{"compound": "SnGeSiN4", "space_group": "Imma", "method": "PBE0", "calculated widest gap near the Fermi level [eV]": 4.122, "calculated gap between filled and empty levels [eV]": 4.122}